Computed values

formula  system  method  remark  result
methylated amorphous SiO2 (a model of SiOCH), with 2.8 Si-CH3 and 1.4 OH per nm²  CF3COOH adsorbed, 1.45 nm² cell, gas at 10 Pa  transition-state theory on rev-vdW-DF2//r²SCAN+rVV10  not checked against measurements; one patch of a glass that a learned potential made; the slab may have a lower form  log10 of the equilibrium fractional coverage by the intact molecule, ignoring reactions (250 °C) -6.8
amorphous Si₃N₄ surface with 4.3 NH₂ nm⁻² and 4.3 NH nm⁻²  Mo(CO)6 adsorbed on a full inhibitor layer of trichloro(propyl)silane (bound by Si(nPr)Cl3 + H* → SiC3H7Cl2* + HCl; 2.6 per nm²), less one molecule per cell,, at a gas pressure of 10 Pa, in a 1.16 nm² simulation cell  transition-state theory on optB88-vdW//r²SCAN+rVV10  not checked against measurements; one patch of a glass that a learned potential made; the slab has a lower form; with estimated vibrations  log10 of the equilibrium fractional coverage by the intact molecule, ignoring reactions (250 °C) -6.9
a-HfO₂ slab with 6.7 surface OH per nm²  tricarbonyl(trimethylenemethane)ruthenium adsorbed on a full inhibitor layer of acetic acid (bound by AcOH + OH* → C2H3O2* + H2O; 6.7 per nm²), less one molecule per cell,, at a gas pressure of 10 Pa, in a 1.19 nm² simulation cell  transition-state theory on rev-vdW-DF2//r²SCAN+rVV10  not checked against measurements; one patch of a glass that a learned potential made; with estimated vibrations  log10 of the equilibrium fractional coverage by the intact molecule, ignoring reactions (250 °C) -9.9
clean (111) facet of Cu  (cyclopentadienyl)tris(dimethylamido)hafnium adsorbed on a full inhibitor layer of butylphosphonic acid (bound by BuPO3H2 → PC4H10O3* + ½ H2; 5.4 per nm²), at a gas pressure of 10 Pa, in a 1.48 nm² simulation cell  transition-state theory on optB88-vdW//r²SCAN+rVV10  not checked against measurements; with estimated vibrations  log10 of the equilibrium fractional coverage by the intact molecule, ignoring reactions (250 °C) -8.7
clean (110) facet of W  dichlorobis(cyclopentadienyl)hafnium adsorbed on a full inhibitor layer of (dimethylamino)trimethylsilane (bound by SiMe3(NMe2) → SiC5H14N* + ½ H2; 2.0 per nm²), less one molecule per cell,, at a gas pressure of 10 Pa, in a 1.48 nm² simulation cell  transition-state theory on rev-vdW-DF2//r²SCAN+rVV10  not checked against measurements; with estimated vibrations  log10 of the equilibrium fractional coverage by the intact molecule, ignoring reactions (250 °C) 0.0
clean (0001) facet of Ru  RuO4 adsorbed on a full inhibitor layer of bis(dimethylamino)dimethylsilane (bound by SiMe2(NMe2)2 → SiC6H17N2* + ½ H2; 1.9 per nm²), at a gas pressure of 10 Pa, in a 1.57 nm² simulation cell  transition-state theory on optB88-vdW//r²SCAN+rVV10  not checked against measurements; the adsorbed precursor is ionized, so this holds only at about one per cell; with estimated vibrations  log10 of the equilibrium fractional coverage by the intact molecule, ignoring reactions (250 °C) 0.0
a-Al₂O₃ slab with 7.2 surface OH per nm²  MoOCl4 adsorbed on a full inhibitor layer of ethanol (bound by EtOH + OH* → C2H5O* + H2O; 5.4 per nm²), at a gas pressure of 10 Pa, in a 1.11 nm² simulation cell  transition-state theory on HSE06-D3(BJ)//r²SCAN+rVV10  not checked against measurements; one patch of a glass that a learned potential made; the slab has a lower form; with estimated vibrations  log10 of the equilibrium fractional coverage by the intact molecule, ignoring reactions (400 °C) -9.6
bare Mo(110)  MoO2Cl2 adsorbed on a full inhibitor layer of butanal (bound by butanal → C4H7O* + ½ H2; 5.9 per nm²), less one molecule per cell,, 1.54 nm² cell, gas at 10 Pa  transition-state theory on r²SCAN+rVV10  not checked against measurements; the adsorbed precursor is ionized, so this holds only at about one per cell; with estimated vibrations  log10 of the equilibrium fractional coverage by the intact molecule, ignoring reactions (400 °C) -7.2
a-Ta₂O₅ slab with 4.7 surface OH per nm²  MoO2Cl2 adsorbed on a full inhibitor layer of trimethoxy(propyl)silane (bound by Si(nPr)(OMe)3 + H* → SiC5H13O2* + CH4O; 1.6 per nm²), less one molecule per cell,, at a gas pressure of 10 Pa, in a 1.27 nm² simulation cell  transition-state theory on HSE06-D3(BJ)//r²SCAN+rVV10  not checked against measurements; one patch of a glass that a learned potential made; the slab has a lower form; with estimated vibrations  log10 of the equilibrium fractional coverage by the intact molecule, ignoring reactions (400 °C) -4.0
TiN(100) (clean surface)  methoxo(methyl)bis(methylcyclopentadienyl)hafnium adsorbed, at a gas pressure of 10 Pa, in a 1.16 nm² simulation cell  transition-state theory on optB88-vdW//r²SCAN+rVV10  not checked against measurements  log10 of the equilibrium fractional coverage by the intact molecule, ignoring reactions (250 °C) -4.3